Simulation summary

According to r2SCAN on r2SCAN+rVV10 geometries, a C atom (bonded to H, O and 2 C) of intact adsorbed iPrOH on amorphous InGaZnO₄ surface with OH at an areal density of 6.9 nm⁻² (at a coverage of 0.86/nm²) (remark: one small patch, and a learned potential made the glass; the surface is metastable, as it has a lower form) has a Bader charge of C (ground state) of 0.49 e, a Bader charge of C (with the core hole, counting its charge) of -0.59 e and an adsorbate's gain of Bader electrons with the core hole (which overstates the charge transfer) of 0.13.